DFT results

| Formula | Theory | Remark | Result |
|---|---|---|---|
| the reaction cyclo[CH2CHCHCHCHCH]* → C6H6* + H* on Ru(10-15) | harmonic transition-state theory on RPBE//rev-vdW-DF2 | - | log10(k1/s⁻¹), forward step, T = 200 °C 8.1; log10(k1/s⁻¹), forward step, T = 300 °C 8.9; log10(k1/s⁻¹), forward step, T = 400 °C 9.5; 300 °C reverse rate constant per site at unit coverages, log10(k/s⁻¹) 4.5 |
| surface reaction CH2CHO(ads) + O(ads) → CHCHO(ads) + OH(ads) on Mo(321) | harmonic transition-state theory on r2SCAN+rVV10//rev-vdW-DF2 | the same calculation in rev-vdW-DF2 missed its lab check on barriers | log10 of the forward reaction rate per site in s⁻¹ at unit coverages and 200 °C -1.3; log10 of the forward reaction rate per site in s⁻¹ at unit coverages and 300 °C 1.2; log10 of the forward reaction rate per site in s⁻¹ at unit coverages and 400 °C 3.0; 300 °C reverse rate constant per site at unit coverages, log10(k/s⁻¹) 3.5 |